compound & space group & case & method & result \\
\hline
NaLiNb2O6 & R3 & -2.4% strain along [0001], no Poisson relaxation & r2SCAN & mean nearest-neighbour distance 1.949 Å; min. Na–1NN distance 2.253 Å; longest Na bond length in the first coordination shell 2.474 Å \\
tetragonal lead(II) titanate & - & +2.4% biaxial strain parallel to (001), zero out-of-plane strain & PBEsol & mean nearest-neighbour distance 2.010 Å; min. Pb–1NN distance 2.506 Å; longest Pb bond length in the first coordination shell 2.861 Å \\